Computed values

Sn-substituted perovskite CaTiO$_3$ (3 Sn on Ti sites per 8 formula units), one quasi-random cell, stress-free by PBEsol (remark: not checked against measurements) => total energy minus the combined energy of 0.625 CaTiO$_3$ and 0.375 CaSnO$_3$, each in the perovskite structure 39.8 meV per formula unit